Calculated properties

With GGA-PBEsol, we obtain for ScAu2In (space group Fm-3m) a density of states N(E) averaged over approximately EF ± 0.2 eV of 0.445 states/eV per atom and a Fermi-surface average of vF of 7.265 10⁵ m/s.
Calculations on a substitutional rhenium impurity at the tungsten site (Re_W) in WSBr (space group F-43m) (1 in 8) with GGA-PBE yield a substitutional energy of 1.05 eV.
With DFT-LDA, we obtain for wurtzite indium antimonide(10-10) (space group P6_3mc) (3.9 Å film) a mean nearest-neighbour distance of 2.773 angstrom, an extent of the slab's atomic coordinates along the surface normal of 2.188 angstrom and a minimum distance between any two atoms of 2.773 angstrom.
With r2SCAN meta-GGA, we obtain for InGaP2(11-20) (space group P3m1) (10.0 Å film) an E_vac − E_CBM of 3.82 eV.
With GGA-PBEsol, we obtain for Mg3ZnO4(110) (space group P4/mmm) (6.3 Å film) an IP of 4.82 eV.
With HSE06@PBE, we obtain for a sheet of Si4H (with F for the outermost H) an IP of 6.94 eV.
Calculations on a substitutional tin impurity at the bismuth site (Sn_Bi) in Th5Bi3 (space group P6_3/mcm) (8.33% Sn) with GGA-PBEsol yield a density of states N(E) averaged over approximately EF ± 0.4 eV of 1.205 states/eV per atom.
Calculations on CoNiAl2(001) (space group P2_1) (13.7 Å film) with MACE-MPA-0 (machine-learned potential) yield a γ_surf of 2.48 J/m².
With PW91, we obtain for MnFePtNi5 (space group P4/mmm) a density of states N(E) averaged over approximately EF ± 0.4 eV of 0.900 states/eV per atom, a spin polarization ratio near the Fermi energy of -19.30 % and a max. atomic spin moment ms of 3.234 μB.
With MACE-MPA-0 (machine-learned potential), we obtain for Sr4Pt3AuAs4 (space group P6_3/mmc) an enthalpy of formation of -1.00 eV/atom.
With HSE06@PBE, we obtain for a sheet of SnGeSeTe (space group Pm) (1 layer) a theoretical smallest valence-to-conduction band gap at the same k-point of 1.256 eV.
Calculations on CdZn3O4(11-20) (space group P3m1) (8.2 Å film) with r2SCAN meta-GGA (remark: doubtful: it includes the strain energy of another functional's geometry) yield a γ_surf of 0.95 J/m².
With GGA-PBEsol, we obtain for perovskite KMgF3 (space group Pm-3m) a unit-cell parameter a of 3.985 angstrom, a density of 3.160 g cm⁻³, a mean nearest-neighbour distance of 2.157 angstrom and a mean K–neighbor distance (12 nearest neighbors) of 2.817 angstrom. Measurements on it find a = 3.989 Å (cubic perovskite) and a density of 3.2 g/cm³.
Calculations on a substitutional nitrogen impurity at the sulfur site (N_S) in ZrSSe (space group C2/m) (12.5% N) with PBE+D3(BJ) yield a unit-cell parameter a of 13.28 angstrom, a b lattice parameter of 3.666 angstrom, a lattice constant c of 6.353 angstrom, a mean dopant–neighbour distance over the 3 closest atoms of 2.064 angstrom and a relative variation of the volume per atom of -1.934 %.
Calculations on TiMoGeSi3 (space group C2) with PET-OMat-S (machine-learned potential) yield a modulus of rigidity (Hill average) of 116.5 GPa and a Young's modulus (Voigt–Reuss–Hill average) of 282.8 GPa.
With r²SCAN+rVV10, we obtain for a sheet of 2H-tungsten ditelluride (2 layers) a directionally averaged hole effective mass (harmonic mean) of 0.388 m₀.